DFT results

| crystal | method | remark | 0 K thermochemical limit for the reaction [eV] |
|---|---|---|---|
| gas-phase dissociative electron attachment e⁻ + SeHMe → SeH + CH3⁻ | ωB97M-V//ωB97X-D3(BJ) | not checked against measurements | 2.57 |